Computed values

Crystal; Case; Theory; Remark; Fermi level, counted upwards from the conduction band minimum, at which the ion takes two electrons and parts into a neutral O vacancy and a distant ion (charge +1) [eV]
Cl on O's site in amorphous In-Ga-Zn oxide (In:Ga:Zn = 3:1:1); at an O site originally bonded to Zn at 1.96 Å, Zn at 2.06 Å, In at 2.08 Å, Zn at 2.14 Å; HSE06 (relaxed in HSE06); "a learned potential made the glass; not checked against measurements; one site in one model"; 0.75
fluorine substituting for oxygen in amorphous Ga2O3; at the position of a host O atom formerly bound to Ga (1.81 Å), Ga (1.87 Å) and Ga (1.92 Å); DD-PBE0; "a learned potential made the glass; not checked against measurements; one site in one model"; -0.56
substitutional F at the O site in a-InGaZnO with In:Ga:Zn = 4:1:1; 3-fold O site, pre-defect distances 1.85/1.87 Å to Ga and 2.13 Å to In; HISS; "a learned potential made the glass; not checked against measurements; one site in one model"; 0.56
substitutional F at the O site in a-InGaZnO with In:Ga:Zn = 1:3:2; O site originally coordinated by Ga (1.89 Å) and three Zn (1.99, 1.99 and 2.00 Å); HISS; "a learned potential made the glass; not checked against measurements; one site in one model"; 0.28
substitutional F at the O site in a-InGaZnO with In:Ga:Zn = 2:3:1; O site originally coordinated by two Ga at 1.86 and 2.06 Å and two In at 2.20 and 2.23 Å; HSE06 (relaxed in HSE06); "a learned potential made the glass; not checked against measurements; one site in one model"; 0.26
substitutional Cl at the O site in low-density amorphous InGaZnO4 (ρ = 4.75 g/cm³); O site originally coordinated by Ga (1.80 Å) and two Zn (1.91 and 2.10 Å); HISS; "a learned potential made the glass; not checked against measurements; one site in one model"; -0.11
Cl on O's site in amorphous In-Ga-Zn oxide (In:Ga:Zn = 5:1:3); at an O site originally bonded to Zn at 1.99 Å, In at 2.05 Å, In at 2.09 Å; DD-PBE0; "a learned potential made the glass; not checked against measurements; one site in one model; includes a lasting rearrangement of the glass"; 0.51
F on O's site in amorphous In-Ga oxide (In:Ga = 1:5); at an O site originally bonded to Ga at 1.84 Å, Ga at 1.90 Å, Ga at 1.98 Å; DD-PBE0; "a learned potential made the glass; not checked against measurements; one site in one model"; 0.01